{"formula": "Sc3PdS", "sg": "Cmcm", "xc": "r²SCAN", "volume per atom [Å³/atom]": 19.9}